DFT results

Ir adatom on the (210) surface of fcc Ir, ideal cut by r2SCAN meta-GGA (remark: not checked against measurements; this ideal face wouldn't be stable in equilibrium) → Vineyard pre-exponential factor of the jump rate along [001] 19 THz, abs(ν‡), imaginary mode at the transition state, along [001] 1.0 THz